Relaxed structures from a DFT study of these cases:
- a 2-atom Sb cluster on monolayer MoSe2
- a single Sb adatom on monolayer MoSe2
- a 3-atom Sb cluster on monolayer MoSe2
- a 4-atom Sb cluster on monolayer MoSe2
- a 5-atom Sb cluster on monolayer MoSe2
- a 6-atom Sb cluster on monolayer MoSe2

They can include metastable forms and reference structures, such as a clean host or a free molecule. Learned potentials proposed many of the starting structures, and made any amorphous part.

A slab (Mo16Sb5Se32, net moment 1 μB), relaxed in r2SCAN+rVV10:
53
Lattice="13.2152 0 0 6.6076 11.4447 0 0 0 21.8" pbc="T T F"
Se 1.652 0.956 1.999
Se 4.956 0.953 2.007
Se 8.259 0.956 1.998
Se 11.564 0.957 1.995
Se 3.305 3.814 2.004
Se 6.606 3.814 2.003
Se 9.911 3.816 2.003
Se 13.217 3.816 2.004
Se 4.956 6.674 1.999
Se 8.259 6.674 2
Se 11.563 6.675 2.001
Se 14.867 6.674 2
Se 6.606 9.536 1.994
Se 9.908 9.54 1.996
Se 13.218 9.54 1.996
Se 16.52 9.536 1.994
Mo 11.563 8.588 3.649
Mo 1.653 2.862 3.661
Mo 4.956 2.863 3.664
Mo 8.259 2.862 3.66
Mo 11.563 2.861 3.659
Mo 3.304 5.724 3.658
Mo 6.607 5.723 3.658
Mo 9.91 5.723 3.66
Mo 13.216 5.723 3.66
Mo 4.956 8.582 3.654
Mo 8.256 8.583 3.653
Mo 14.871 8.584 3.654
Mo 9.906 11.441 3.659
Mo 13.221 11.441 3.659
Mo 16.522 11.443 3.651
Mo 19.82 11.443 3.651
Se 1.642 0.952 5.311
Se 4.956 0.951 5.314
Se 8.269 0.952 5.311
Se 11.563 0.951 5.312
Se 3.304 3.819 5.32
Se 6.609 3.818 5.32
Se 9.912 3.816 5.319
Se 13.215 3.816 5.319
Se 4.956 6.678 5.315
Se 8.259 6.679 5.316
Se 11.563 6.681 5.316
Se 14.868 6.679 5.316
Se 6.606 9.536 5.313
Se 9.908 9.532 5.31
Se 13.218 9.532 5.31
Se 16.521 9.536 5.313
Sb 3.548 1.481 8.528
Sb 6.361 1.481 8.527
Sb 9.337 10.388 8.82
Sb 13.787 10.386 8.818
Sb 11.563 8.865 9.251

A slab (Mo16Sb5Se32, net moment 1 μB), relaxed in r2SCAN+rVV10:
53
Lattice="13.2152 0 0 6.6076 11.4447 0 0 0 21.8" pbc="T T F"
Se 1.649 0.957 1.994
Se 4.962 0.955 1.995
Se 8.259 0.951 2.005
Se 11.561 0.953 2.002
Se 3.304 3.814 1.997
Se 6.61 3.814 1.998
Se 9.911 3.814 2
Se 13.216 3.811 1.994
Se 4.956 6.679 1.998
Se 8.261 6.678 1.997
Se 11.561 6.683 2.001
Se 14.871 6.682 1.996
Se 6.607 9.537 2
Se 9.915 9.532 2.001
Se 13.21 9.534 2.01
Se 16.516 9.538 2.006
Mo 3.304 0.006 3.643
Mo 13.22 5.719 3.644
Mo 0.001 0.001 3.656
Mo 6.605 0 3.663
Mo 9.911 0 3.663
Mo 1.652 2.861 3.655
Mo 4.956 2.861 3.653
Mo 8.26 2.861 3.659
Mo 11.565 2.862 3.657
Mo 3.304 5.722 3.653
Mo 6.607 5.722 3.652
Mo 9.912 5.722 3.656
Mo 4.956 8.584 3.659
Mo 8.26 8.584 3.658
Mo 11.56 8.581 3.672
Mo 14.866 8.582 3.664
Se 1.655 0.954 5.311
Se 4.95 0.956 5.313
Se 8.258 0.955 5.319
Se 11.566 0.955 5.316
Se 3.305 3.816 5.311
Se 6.606 3.815 5.312
Se 9.913 3.814 5.316
Se 13.217 3.818 5.311
Se 4.954 6.674 5.312
Se 8.262 6.677 5.309
Se 11.567 6.663 5.315
Se 14.867 6.669 5.313
Se 6.607 9.54 5.316
Se 9.903 9.548 5.315
Se 13.215 9.537 5.325
Se 16.52 9.536 5.319
Sb 10.189 7.792 8.25
Sb 6.65 5.739 8.691
Sb 9.433 5.163 9.024
Sb 7.531 8.441 9.022
Sb 7.921 6.478 11.094

A slab (Mo16Sb5Se32, net moment 1 μB), relaxed in r2SCAN+rVV10:
53
Lattice="13.2152 0 0 6.6076 11.4447 0 0 0 21.8" pbc="T T F"
Se 1.655 0.955 1.999
Se 4.952 0.955 1.999
Se 8.259 0.954 1.995
Se 11.563 0.954 1.995
Se 3.304 3.818 2.004
Se 6.607 3.813 1.999
Se 9.911 3.814 2
Se 13.215 3.813 2
Se 4.954 6.677 2.002
Se 8.261 6.676 1.999
Se 11.562 6.676 2
Se 14.868 6.677 2.003
Se 6.608 9.534 1.999
Se 9.911 9.537 2.002
Se 13.214 9.534 1.999
Se 16.519 9.539 2
Mo 0.002 -0.001 3.651
Mo 3.304 0 3.659
Mo 6.606 -0.001 3.651
Mo 9.912 0.004 3.655
Mo 1.652 2.862 3.659
Mo 4.956 2.862 3.659
Mo 8.26 2.861 3.656
Mo 11.564 2.861 3.656
Mo 3.304 5.724 3.663
Mo 6.61 5.721 3.655
Mo 9.912 5.722 3.658
Mo 13.213 5.721 3.655
Mo 4.957 8.586 3.658
Mo 8.26 8.582 3.658
Mo 11.563 8.582 3.658
Mo 14.867 8.586 3.658
Se 1.65 0.953 5.314
Se 4.958 0.953 5.314
Se 8.254 0.951 5.311
Se 11.568 0.951 5.311
Se 3.304 3.815 5.318
Se 6.609 3.815 5.315
Se 9.911 3.813 5.316
Se 13.214 3.815 5.315
Se 4.962 6.677 5.314
Se 8.26 6.674 5.315
Se 11.562 6.674 5.316
Se 14.86 6.677 5.314
Se 6.609 9.539 5.316
Se 9.911 9.536 5.316
Se 13.213 9.539 5.316
Se 16.519 9.545 5.311
Sb 9.908 0.289 8.45
Sb 16.518 7.621 8.556
Sb 14.637 9.708 9.121
Sb 18.397 9.71 9.119
Sb 16.519 8.81 11.109

A slab (Mo16Sb5Se32, net moment 1 μB), relaxed in PBEsol:
53
Lattice="13.0708 0 0 6.5354 11.3196 0 0 0 21.5617" pbc="T T F"
Se 3.271 3.776 1.934
Se 6.539 3.771 1.946
Se 13.066 3.77 1.937
Se 4.906 6.61 1.943
Se 14.707 6.612 1.939
Se 1.634 0.934 1.951
Se 4.902 0.936 1.958
Se 8.164 0.937 1.964
Se 11.438 0.937 1.959
Se 9.801 3.775 1.955
Se 8.174 6.61 1.957
Se 11.431 6.612 1.953
Se 6.542 9.432 1.963
Se 9.803 9.431 1.967
Se 13.063 9.433 1.968
Se 16.337 9.434 1.958
Mo 3.266 0.001 3.623
Mo 1.638 2.837 3.595
Mo 4.897 2.837 3.605
Mo 8.168 2.83 3.618
Mo 11.438 2.83 3.613
Mo 3.269 5.663 3.6
Mo 6.533 5.659 3.605
Mo 9.803 5.659 3.621
Mo 13.078 5.659 3.595
Mo 4.902 8.487 3.618
Mo 8.171 8.489 3.633
Mo 11.432 8.488 3.634
Mo 14.705 8.483 3.619
Mo 6.537 11.317 3.624
Mo 13.066 11.318 3.632
Mo 16.338 11.318 3.624
Se 8.173 0.948 5.287
Se 11.437 0.948 5.285
Se 1.635 0.961 5.271
Se 4.895 0.958 5.281
Se 3.264 3.783 5.267
Se 6.53 3.777 5.274
Se 9.806 3.771 5.283
Se 13.078 3.777 5.265
Se 4.898 6.596 5.273
Se 8.161 6.594 5.285
Se 11.451 6.589 5.275
Se 14.709 6.591 5.272
Se 6.531 9.428 5.296
Se 9.8 9.437 5.311
Se 13.073 9.425 5.297
Se 16.34 9.428 5.283
Sb 10.004 7.264 8.285
Sb 1.816 0.11 8.532
Sb 4.496 0.266 8.54
Sb 12.043 9.016 8.524
Sb 7.792 8.769 8.746

A slab (Mo16Sb5Se32, net moment 1 μB), relaxed in rev-vdW-DF2:
53
Lattice="13.2148 0 0 6.6074 11.4444 0 0 0 21.7994" pbc="T T F"
Se 1.651 0.949 1.979
Se 8.257 0.95 1.994
Se 11.562 0.949 1.99
Se 4.957 0.95 1.985
Se 3.307 3.819 1.971
Se 6.61 3.813 1.981
Se 9.909 3.814 1.986
Se 13.21 3.812 1.971
Se 4.957 6.681 1.979
Se 8.261 6.68 1.986
Se 11.559 6.681 1.981
Se 14.87 6.682 1.974
Se 6.61 9.536 1.991
Se 9.91 9.534 1.99
Se 13.211 9.537 1.994
Se 16.518 9.538 1.991
Mo 1.655 2.868 3.639
Mo 4.952 2.867 3.649
Mo 3.305 5.724 3.648
Mo 6.604 5.721 3.649
Mo 13.221 5.721 3.639
Mo 0.001 -0.001 3.661
Mo 3.303 0 3.657
Mo 6.605 -0.001 3.667
Mo 8.258 2.862 3.661
Mo 11.564 2.861 3.656
Mo 9.911 5.721 3.658
Mo 4.955 8.581 3.66
Mo 8.261 8.583 3.667
Mo 11.559 8.582 3.666
Mo 14.868 8.578 3.66
Mo 16.519 11.443 3.666
Se 1.654 0.967 5.315
Se 4.95 0.963 5.326
Se 8.261 0.957 5.338
Se 11.565 0.957 5.336
Se 3.301 3.821 5.322
Se 6.603 3.817 5.328
Se 9.913 3.814 5.334
Se 13.221 3.819 5.32
Se 4.954 6.671 5.328
Se 8.254 6.669 5.33
Se 11.573 6.665 5.32
Se 14.868 6.668 5.326
Se 6.605 9.534 5.339
Se 9.909 9.54 5.347
Se 13.216 9.531 5.337
Se 16.519 9.533 5.335
Sb 10.15 7.317 8.459
Sb 1.826 0.057 8.647
Sb 4.524 0.25 8.69
Sb 12.192 9.102 8.684
Sb 7.876 8.801 8.872

A slab (Mo16Sb5Se32, net moment 1 μB), relaxed in PBEsol:
53
Lattice="13.0708 0 0 6.5354 11.3196 0 0 0 21.5617" pbc="T T F"
Se 1.632 0.943 1.946
Se 4.906 0.943 1.948
Se 3.269 3.774 1.947
Se 13.07 3.772 1.946
Se 14.707 6.607 1.949
Se 8.169 0.942 1.959
Se 11.435 0.942 1.955
Se 6.539 3.774 1.952
Se 9.802 3.773 1.956
Se 4.904 6.606 1.952
Se 8.172 6.605 1.954
Se 11.434 6.607 1.956
Se 6.535 9.432 1.956
Se 9.805 9.429 1.956
Se 13.066 9.43 1.962
Se 16.337 9.433 1.959
Mo 0.002 0.002 3.616
Mo 3.267 0.006 3.606
Mo 6.532 0 3.621
Mo 9.803 0 3.621
Mo 1.634 2.83 3.609
Mo 4.901 2.83 3.611
Mo 8.169 2.83 3.62
Mo 11.439 2.831 3.616
Mo 3.268 5.659 3.611
Mo 6.535 5.66 3.614
Mo 9.803 5.66 3.621
Mo 13.076 5.657 3.606
Mo 4.902 8.489 3.62
Mo 8.169 8.489 3.621
Mo 11.432 8.487 3.63
Mo 14.703 8.487 3.621
Se 1.636 0.947 5.276
Se 4.897 0.947 5.278
Se 8.168 0.943 5.283
Se 11.44 0.945 5.281
Se 3.267 3.773 5.273
Se 6.531 3.773 5.279
Se 9.806 3.771 5.285
Se 13.075 3.773 5.276
Se 4.899 6.599 5.279
Se 8.176 6.607 5.285
Se 11.436 6.596 5.287
Se 14.706 6.597 5.278
Se 6.535 9.437 5.285
Se 9.796 9.436 5.287
Se 13.071 9.433 5.288
Se 16.337 9.432 5.283
Sb 10.039 7.684 8.036
Sb 6.52 5.646 8.489
Sb 9.294 5.06 8.831
Sb 7.392 8.343 8.83
Sb 7.792 6.383 10.896

A slab (Mo16Sb5Se32, net moment 1 μB), relaxed in rev-vdW-DF2:
53
Lattice="13.2148 0 0 6.6074 11.4444 0 0 0 21.7994" pbc="T T F"
Se 1.648 0.957 1.978
Se 4.961 0.955 1.98
Se 8.259 0.951 1.99
Se 11.561 0.953 1.987
Se 3.303 3.814 1.981
Se 6.61 3.813 1.982
Se 9.911 3.813 1.985
Se 13.215 3.81 1.978
Se 4.956 6.679 1.982
Se 8.261 6.677 1.981
Se 11.561 6.683 1.985
Se 14.87 6.681 1.98
Se 6.607 9.537 1.985
Se 9.915 9.532 1.985
Se 13.21 9.534 1.994
Se 16.516 9.538 1.99
Mo 3.303 0.006 3.643
Mo 13.22 5.719 3.644
Mo 0.002 0.002 3.656
Mo 6.605 0 3.662
Mo 9.911 0 3.663
Mo 1.652 2.861 3.655
Mo 4.955 2.861 3.653
Mo 8.26 2.861 3.659
Mo 11.565 2.862 3.657
Mo 3.303 5.722 3.652
Mo 6.606 5.722 3.651
Mo 9.912 5.722 3.656
Mo 4.956 8.584 3.659
Mo 8.26 8.584 3.658
Mo 11.559 8.581 3.672
Mo 14.866 8.581 3.663
Se 1.655 0.954 5.328
Se 4.949 0.956 5.329
Se 8.258 0.955 5.334
Se 11.566 0.955 5.332
Se 3.304 3.816 5.326
Se 6.605 3.814 5.326
Se 9.913 3.814 5.332
Se 13.217 3.818 5.328
Se 4.953 6.674 5.326
Se 8.264 6.678 5.326
Se 11.564 6.665 5.332
Se 14.866 6.669 5.329
Se 6.607 9.54 5.332
Se 9.903 9.544 5.332
Se 13.216 9.538 5.34
Se 16.519 9.536 5.334
Sb 10.156 7.773 8.21
Sb 6.583 5.703 8.611
Sb 9.388 5.113 8.967
Sb 7.467 8.429 8.967
Sb 7.849 6.437 11.05

A slab (Mo16Sb6Se32), relaxed in r2SCAN+rVV10:
54
Lattice="13.2152 0 0 6.6076 11.4447 0 0 0 21.8" pbc="T T F"
Se 1.653 0.954 1.994
Se 4.957 0.954 2.003
Se 8.259 0.953 2.007
Se 11.559 0.953 1.998
Se 3.306 3.815 1.994
Se 6.608 3.816 2.005
Se 9.909 3.814 1.999
Se 13.213 3.818 1.993
Se 4.958 6.676 2.003
Se 8.259 6.674 2.001
Se 11.561 6.678 1.999
Se 14.866 6.68 1.999
Se 6.607 9.535 1.998
Se 9.914 9.538 1.998
Se 13.218 9.539 2.005
Se 16.522 9.537 2.008
Mo 13.214 0.003 3.649
Mo 14.865 2.866 3.647
Mo 3.302 0 3.656
Mo 6.607 -0.001 3.663
Mo 9.912 0 3.663
Mo 4.952 2.861 3.658
Mo 8.258 2.86 3.661
Mo 11.565 2.86 3.652
Mo 6.607 5.721 3.664
Mo 9.913 5.72 3.656
Mo 13.213 5.722 3.653
Mo 16.515 5.72 3.652
Mo 4.957 8.58 3.662
Mo 8.263 8.585 3.653
Mo 11.564 8.584 3.656
Mo 14.868 8.583 3.662
Se 1.649 0.959 5.301
Se 4.952 0.954 5.318
Se 8.26 0.954 5.321
Se 11.567 0.956 5.317
Se 3.299 3.815 5.312
Se 6.605 3.812 5.32
Se 9.915 3.812 5.31
Se 13.216 3.816 5.311
Se 4.948 6.669 5.313
Se 8.266 6.681 5.313
Se 11.564 6.675 5.313
Se 14.865 6.673 5.313
Se 6.617 9.541 5.305
Se 9.914 9.538 5.317
Se 13.215 9.536 5.318
Se 16.521 9.537 5.322
Sb 6.553 7.909 8.383
Sb 9.58 5.655 8.59
Sb 8.461 11.193 8.65
Sb 7.06 5.15 9.304
Sb 19.139 10.672 9.28
Sb 8.947 8.403 9.488

A slab (Mo16Sb6Se32), relaxed in r2SCAN+rVV10:
54
Lattice="13.2152 0 0 6.6076 11.4447 0 0 0 21.8" pbc="T T F"
Se 1.655 0.952 1.996
Se 4.96 0.954 2.015
Se 8.254 0.959 2.002
Se 11.566 0.959 1.992
Se 3.311 3.808 2.038
Se 6.603 3.807 2.009
Se 9.907 3.815 2.003
Se 13.21 3.816 1.995
Se 4.958 6.675 1.986
Se 8.257 6.667 1.997
Se 11.564 6.674 2.003
Se 14.864 6.676 1.996
Se 6.609 9.54 1.984
Se 9.913 9.54 1.995
Se 13.212 9.544 1.996
Se 16.518 9.538 1.985
Mo 9.917 -0.001 3.643
Mo 4.96 8.584 3.64
Mo 8.254 8.581 3.642
Mo 14.867 8.588 3.645
Mo 6.608 11.442 3.649
Mo 4.983 2.847 3.688
Mo 8.26 2.865 3.665
Mo 11.562 2.863 3.657
Mo 14.836 2.852 3.657
Mo 6.599 5.722 3.657
Mo 9.91 5.721 3.659
Mo 13.218 5.716 3.66
Mo 16.526 5.753 3.659
Mo 11.563 8.585 3.653
Mo 9.91 11.443 3.662
Mo 13.218 11.442 3.668
Se 1.641 0.945 5.317
Se 4.96 0.928 5.343
Se 11.563 0.949 5.309
Se 8.277 0.95 5.31
Se 3.298 3.826 5.296
Se 6.618 3.824 5.337
Se 9.915 3.817 5.321
Se 13.208 3.813 5.326
Se 4.959 6.694 5.315
Se 8.255 6.68 5.311
Se 11.563 6.677 5.317
Se 14.865 6.694 5.315
Se 6.606 9.535 5.306
Se 9.9 9.527 5.302
Se 13.221 9.53 5.313
Se 16.524 9.539 5.303
Sb 3.127 4.54 7.83
Sb 6.867 1.938 8.629
Sb 13.616 10.726 8.817
Sb 2.646 0.147 8.87
Sb 11.082 9.649 8.879
Sb 4.203 2.382 9.143

A slab (Mo16Sb6Se32), relaxed in r2SCAN+rVV10:
54
Lattice="13.2152 0 0 6.6076 11.4447 0 0 0 21.8" pbc="T T F"
Se 1.654 0.957 1.992
Se 4.957 0.95 2
Se 8.259 0.952 2.003
Se 11.559 0.955 1.994
Se 3.305 3.817 1.993
Se 6.609 3.814 2.001
Se 9.909 3.817 2.001
Se 13.213 3.82 1.994
Se 4.961 6.675 2.003
Se 8.256 6.672 2.008
Se 11.559 6.676 2.005
Se 14.864 6.678 2
Se 6.608 9.54 1.994
Se 9.914 9.536 1.998
Se 13.217 9.536 2.005
Se 16.521 9.535 2.004
Mo 13.214 0.008 3.648
Mo 14.866 2.867 3.647
Mo 3.302 -0.001 3.655
Mo 6.607 -0.001 3.661
Mo 9.914 0 3.658
Mo 4.953 2.859 3.653
Mo 8.26 2.86 3.659
Mo 11.566 2.861 3.651
Mo 6.605 5.714 3.667
Mo 9.911 5.718 3.664
Mo 13.213 5.723 3.659
Mo 16.516 5.721 3.652
Mo 4.963 8.585 3.657
Mo 8.259 8.59 3.651
Mo 11.564 8.582 3.66
Mo 14.869 8.581 3.661
Se 1.65 0.961 5.3
Se 4.951 0.954 5.317
Se 8.261 0.953 5.318
Se 11.565 0.957 5.315
Se 3.301 3.815 5.312
Se 6.603 3.802 5.317
Se 9.917 3.809 5.317
Se 13.215 3.814 5.313
Se 4.948 6.673 5.314
Se 8.257 6.678 5.315
Se 11.564 6.676 5.321
Se 14.868 6.673 5.317
Se 6.615 9.548 5.306
Se 9.912 9.538 5.317
Se 13.217 9.537 5.318
Se 16.523 9.537 5.319
Sb 8.215 5.495 8.438
Sb 5.774 8.386 8.357
Sb 8.401 11.081 8.583
Sb 5.625 5.504 9.037
Sb 19.05 11.193 9.275
Sb 8.217 8.268 9.457

A slab (Mo16Sb6Se32), relaxed in r2SCAN+rVV10:
54
Lattice="13.2152 0 0 6.6076 11.4447 0 0 0 21.8" pbc="T T F"
Se 1.652 0.954 1.997
Se 4.957 0.955 1.999
Se 8.26 0.955 2
Se 11.565 0.953 2.005
Se 3.306 3.816 1.999
Se 6.609 3.816 2.005
Se 9.911 3.815 2.005
Se 13.213 3.814 1.998
Se 4.957 6.676 2
Se 8.259 6.675 2.005
Se 11.56 6.674 2
Se 14.867 6.673 1.995
Se 6.608 9.539 2.005
Se 9.91 9.536 1.998
Se 13.213 9.539 1.995
Se 16.519 9.537 1.995
Mo 14.864 8.582 3.649
Mo 0.005 0.003 3.662
Mo 3.305 -0.001 3.653
Mo 6.608 -0.001 3.656
Mo 1.652 2.863 3.653
Mo 4.956 2.861 3.658
Mo 8.261 2.86 3.661
Mo 11.564 2.864 3.66
Mo 3.304 5.723 3.656
Mo 6.607 5.724 3.661
Mo 9.911 5.722 3.662
Mo 13.215 5.722 3.654
Mo 8.262 8.583 3.66
Mo 11.563 8.583 3.654
Mo 18.166 8.582 3.656
Mo 16.516 11.441 3.656
Se 1.661 0.959 5.309
Se 4.956 0.952 5.314
Se 8.259 0.95 5.316
Se 11.562 0.954 5.315
Se 3.302 3.816 5.314
Se 6.607 3.814 5.317
Se 9.913 3.814 5.321
Se 13.218 3.818 5.314
Se 4.953 6.678 5.316
Se 8.26 6.678 5.321
Se 11.566 6.678 5.314
Se 14.866 6.677 5.311
Se 6.607 9.536 5.315
Se 9.915 9.538 5.314
Se 13.216 9.536 5.311
Se 16.51 9.532 5.308
Sb 10.463 0.059 8.686
Sb 12.97 1.504 8.68
Sb 5.28 9.032 8.685
Sb 7.788 10.477 8.679
Sb 0.463 0.265 11.171
Sb 17.795 10.273 11.175

A slab (Mo16Sb6Se32), relaxed in r2SCAN+rVV10:
54
Lattice="13.2152 0 0 6.6076 11.4447 0 0 0 21.8" pbc="T T F"
Se 1.653 0.955 1.998
Se 4.956 0.95 1.999
Se 8.258 0.955 2
Se 11.563 0.956 1.997
Se 3.303 3.814 1.998
Se 6.609 3.816 1.999
Se 9.91 3.817 2
Se 13.215 3.817 2
Se 4.956 6.673 1.999
Se 8.259 6.676 2.002
Se 11.563 6.677 2.003
Se 14.866 6.678 2
Se 6.61 9.537 1.997
Se 9.912 9.536 2.003
Se 13.216 9.535 2.004
Se 16.517 9.537 1.999
Mo 3.303 0 3.658
Mo 6.609 -0.001 3.659
Mo 9.912 0.002 3.654
Mo 13.215 0.003 3.653
Mo 1.651 2.861 3.656
Mo 4.956 2.859 3.652
Mo 8.26 2.861 3.657
Mo 11.562 2.862 3.656
Mo 6.609 5.722 3.659
Mo 9.911 5.723 3.659
Mo 13.215 5.723 3.658
Mo 16.517 5.722 3.656
Mo 4.957 8.583 3.652
Mo 8.259 8.583 3.659
Mo 11.564 8.584 3.662
Mo 14.868 8.583 3.661
Se 1.651 0.954 5.314
Se 4.956 0.954 5.314
Se 8.261 0.954 5.315
Se 11.563 0.955 5.313
Se 3.306 3.813 5.31
Se 6.605 3.812 5.313
Se 9.911 3.815 5.316
Se 13.214 3.814 5.314
Se 4.954 6.676 5.313
Se 8.26 6.676 5.318
Se 11.563 6.675 5.317
Se 14.867 6.674 5.317
Se 6.604 9.541 5.308
Se 9.91 9.538 5.318
Se 13.217 9.537 5.319
Se 16.525 9.541 5.309
Sb 3.493 5.558 8.68
Sb 6.394 5.621 8.696
Sb 16.64 8.408 8.857
Sb 6.33 8.47 8.879
Sb 16.667 6.827 11.251
Sb 6.333 6.886 11.271

A slab (Mo16Sb6Se32), relaxed in PBEsol:
54
Lattice="13.0708 0 0 6.5354 11.3196 0 0 0 21.5617" pbc="T T F"
Se 1.637 0.946 1.947
Se 11.432 0.944 1.946
Se 3.271 3.775 1.946
Se 13.07 3.779 1.944
Se 14.702 6.605 1.949
Se 4.9 0.939 1.954
Se 8.169 0.943 1.956
Se 6.536 3.773 1.956
Se 9.799 3.777 1.954
Se 4.91 6.603 1.958
Se 8.164 6.599 1.969
Se 11.43 6.601 1.956
Se 6.538 9.437 1.951
Se 9.803 9.432 1.954
Se 13.072 9.433 1.955
Se 16.343 9.431 1.955
Mo 6.535 -0.001 3.619
Mo 9.807 0 3.616
Mo 13.068 0.011 3.61
Mo 4.899 2.827 3.614
Mo 8.17 2.829 3.619
Mo 11.442 2.83 3.607
Mo 14.703 2.837 3.605
Mo 6.53 5.649 3.632
Mo 9.803 5.654 3.627
Mo 13.069 5.661 3.615
Mo 16.335 5.66 3.61
Mo 4.911 8.492 3.616
Mo 8.167 8.498 3.617
Mo 11.439 8.489 3.617
Mo 14.707 8.486 3.616
Mo 9.8 11.318 3.618
Se 1.629 0.949 5.271
Se 4.899 0.943 5.283
Se 8.172 0.941 5.282
Se 11.436 0.95 5.284
Se 3.264 3.776 5.277
Se 6.531 3.758 5.289
Se 9.811 3.764 5.285
Se 13.07 3.774 5.276
Se 4.891 6.603 5.287
Se 8.167 6.6 5.286
Se 11.441 6.604 5.284
Se 14.703 6.601 5.279
Se 6.541 9.448 5.281
Se 9.807 9.433 5.286
Se 13.074 9.431 5.28
Se 16.342 9.431 5.282
Sb 5.64 8.326 8.132
Sb 8.094 5.454 8.174
Sb 8.285 10.994 8.325
Sb 5.496 5.444 8.747
Sb 18.807 11.115 9.067
Sb 8.081 8.201 9.241

A slab (Mo16Sb6Se32), relaxed in rev-vdW-DF2:
54
Lattice="13.2148 0 0 6.6074 11.4444 0 0 0 21.7994" pbc="T T F"
Se 4.956 0.95 1.985
Se 1.655 0.959 1.976
Se 8.258 0.953 1.988
Se 11.557 0.956 1.976
Se 3.305 3.815 1.977
Se 6.609 3.813 1.985
Se 9.908 3.817 1.985
Se 13.215 3.821 1.978
Se 4.962 6.677 1.987
Se 8.256 6.673 1.993
Se 11.559 6.675 1.989
Se 14.863 6.678 1.983
Se 6.609 9.538 1.979
Se 9.912 9.535 1.983
Se 13.216 9.537 1.989
Se 16.522 9.534 1.988
Mo 13.213 0.01 3.646
Mo 11.567 2.861 3.65
Mo 14.865 2.868 3.648
Mo 16.515 5.721 3.65
Mo 6.607 -0.001 3.662
Mo 9.914 0 3.657
Mo 4.952 2.858 3.653
Mo 8.26 2.86 3.659
Mo 6.605 5.713 3.666
Mo 9.911 5.718 3.664
Mo 13.213 5.723 3.659
Mo 4.963 8.585 3.658
Mo 8.258 8.59 3.654
Mo 11.564 8.582 3.659
Mo 14.868 8.581 3.659
Mo 9.91 11.443 3.656
Se 1.648 0.959 5.315
Se 4.952 0.954 5.334
Se 8.262 0.952 5.334
Se 11.564 0.958 5.332
Se 3.301 3.817 5.328
Se 6.603 3.801 5.333
Se 9.918 3.808 5.333
Se 13.214 3.815 5.33
Se 4.947 6.672 5.33
Se 8.257 6.675 5.331
Se 11.564 6.676 5.337
Se 14.868 6.673 5.332
Se 9.914 9.538 5.334
Se 13.217 9.536 5.334
Se 16.521 9.537 5.333
Se 6.614 9.552 5.323
Sb 5.716 8.426 8.31
Sb 8.182 5.509 8.391
Sb 8.374 11.148 8.521
Sb 5.567 5.511 8.968
Sb 19.006 11.272 9.205
Sb 8.179 8.31 9.426

A slab (Mo16Sb6Se32), relaxed in PBEsol:
54
Lattice="13.0708 0 0 6.5354 11.3196 0 0 0 21.5617" pbc="T T F"
Se 14.705 6.599 1.946
Se 13.067 9.436 1.946
Se 16.34 9.434 1.949
Se 1.631 0.942 1.954
Se 4.903 0.946 1.951
Se 8.172 0.945 1.954
Se 11.44 0.941 1.964
Se 3.27 3.773 1.951
Se 6.537 3.774 1.957
Se 9.803 3.773 1.958
Se 13.068 3.771 1.951
Se 4.904 6.605 1.954
Se 8.169 6.603 1.958
Se 11.433 6.6 1.95
Se 6.535 9.437 1.964
Se 9.799 9.431 1.951
Mo 0.006 0.003 3.63
Mo 3.27 -0.001 3.612
Mo 6.536 -0.001 3.614
Mo 1.634 2.832 3.612
Mo 4.902 2.83 3.617
Mo 8.171 2.829 3.62
Mo 11.438 2.833 3.622
Mo 3.267 5.661 3.614
Mo 6.535 5.661 3.62
Mo 9.803 5.66 3.621
Mo 13.07 5.66 3.611
Mo 8.172 8.489 3.622
Mo 11.436 8.489 3.61
Mo 14.701 8.487 3.604
Mo 17.967 8.489 3.618
Mo 16.336 11.315 3.618
Se 4.903 0.942 5.279
Se 8.169 0.939 5.282
Se 11.433 0.945 5.289
Se 1.646 0.95 5.28
Se 3.267 3.775 5.279
Se 6.534 3.773 5.282
Se 9.803 3.774 5.285
Se 13.074 3.777 5.281
Se 4.898 6.605 5.283
Se 8.17 6.603 5.285
Se 11.441 6.605 5.277
Se 14.702 6.605 5.274
Se 6.535 9.429 5.289
Se 9.808 9.434 5.281
Se 13.071 9.43 5.274
Se 16.326 9.426 5.277
Sb 10.34 0.07 8.499
Sb 12.839 1.51 8.491
Sb 5.228 8.921 8.498
Sb 7.727 10.362 8.491
Sb 0.473 0.272 10.988
Sb 17.602 10.163 10.994

A slab (Mo16Sb6Se32), relaxed in rev-vdW-DF2:
54
Lattice="13.2148 0 0 6.6074 11.4444 0 0 0 21.7994" pbc="T T F"
Se 1.651 0.953 1.982
Se 4.958 0.956 1.983
Se 8.26 0.955 1.985
Se 11.565 0.953 1.99
Se 3.307 3.815 1.983
Se 6.609 3.816 1.99
Se 9.91 3.815 1.989
Se 13.212 3.814 1.981
Se 4.958 6.676 1.985
Se 8.259 6.675 1.989
Se 11.559 6.674 1.984
Se 14.867 6.672 1.979
Se 6.608 9.539 1.99
Se 9.909 9.535 1.981
Se 13.212 9.539 1.979
Se 16.519 9.537 1.978
Mo 14.863 8.581 3.646
Mo 0.005 0.003 3.663
Mo 3.306 -0.001 3.652
Mo 6.608 -0.001 3.656
Mo 1.652 2.863 3.652
Mo 4.955 2.861 3.659
Mo 8.261 2.861 3.661
Mo 11.564 2.864 3.659
Mo 3.303 5.723 3.655
Mo 6.608 5.723 3.661
Mo 9.911 5.722 3.663
Mo 13.214 5.722 3.653
Mo 8.262 8.583 3.659
Mo 11.563 8.583 3.653
Mo 18.166 8.583 3.656
Mo 16.516 11.441 3.656
Se 1.662 0.96 5.325
Se 4.955 0.952 5.33
Se 8.259 0.95 5.331
Se 11.561 0.954 5.331
Se 3.302 3.816 5.33
Se 6.606 3.814 5.333
Se 9.912 3.814 5.337
Se 13.217 3.818 5.329
Se 4.952 6.677 5.331
Se 8.259 6.677 5.337
Se 11.566 6.678 5.329
Se 14.865 6.678 5.326
Se 6.607 9.535 5.331
Se 9.915 9.538 5.329
Se 13.216 9.535 5.326
Se 16.508 9.531 5.324
Sb 10.456 0.071 8.665
Sb 12.986 1.53 8.655
Sb 5.287 9.019 8.664
Sb 7.818 10.478 8.655
Sb 0.486 0.279 11.17
Sb 17.799 10.277 11.178
